* monoclinic ZrO2 in P21/c, Sc on Zr's site next to Ti on Zr's site, charge 0, spin 1/2, about C1 symmetry, nucleus: Zr with 7 O at 2.06 to 2.26 Å, 2.26 Å from the atom with the most spin: PBEsol on HSE06 geometries (remark: a lower, rearranged state exists) quadrupole coupling eQVzz/h of ⁹¹Zr -31.2 MHz, net spin on the atom (in its Voronoi cell) -0.010 electrons